r²SCAN+rVV10 gives monoclinic Co2Pt2Ni5 in C2/m, #12 a N(E) within ~0.2 eV of EF of 0.946 states/eV per atom, a DOS spin polarization near EF of -72.93 % and a highest spin moment of any atom of 2.095 μ_B. r²SCAN+rVV10 predicts that tetragonal MgMnAu14 in P4/mmm, #123 has a N(E) within ~0.4 eV of EF of 0.302 states/eV per atom, a DOS spin polarization near EF of -8.02 % and a highest spin moment of any atom of 4.480 μ_B. optB88-vdW predicts that cubic HfNbMn2(1 1 0) surface in Fm-3m, #225 (slab thickness = 8.7 Å) has a magnetization M of 0.46 μB/atom. DFT-HSE06 gives B substituting for Ge (next to 4 Sn) in Sn5Ge7 in P3 (1 in 21) a N(E) within ~0.4 eV of EF of 0.118 states/eV per atom. DFT-r2SCAN gives a (100)-oriented film of CaAuGa (thickness ≈ 8 Å, indices referred to the ordered cell) an electron work function of 2.89 eV. DFT-r2SCAN gives Mn_{Cu} in 2H-CuAlO2 in P63/mmc, #194 (1 of 8 replaced) a M_tot per cell of 4 μ_B and a highest spin moment of any atom of 3.549 μ_B. DFT-PBEsol gives monoclinic Ca2AuGe2 in C2/m, #12 a lowest zone-center optical phonon frequency (negative if imaginary) of 53.17 cm-1. SCAN+rVV10 predicts that Ga substituting for Al (5-fold site) in LaCoAl6 in P4/mmm (1 in 24) has a N(E) within ~0.4 eV of EF of 0.362 states/eV per atom. PET-MAD-S 1.6 (machine-learned potential) predicts that Vac_{V}^0 (6-fold site) in hexagonal Laves phase TaV2 (Ta-rich case, periodic cell with 36 atoms) has a formation energy of 2.37 eV. WC gives Cu6SeS3Cl4 in R3 (remark: doubtful: it includes the strain energy of another functional's geometry) an alloy formation enthalpy from the I213 parent compounds Cu3Se2Cl2 and Cu3S2Cl2 of -0.540 meV/atom. DFT-r2SCAN predicts that antifluorite Mg2Ge in Fm-3m has a volume per atom of 21.5 Å³ per atom. BEEF-vdW gives monoclinic TaSn3SSe7 in Pm, #6 an enthalpy of formation of -0.45 eV per atom.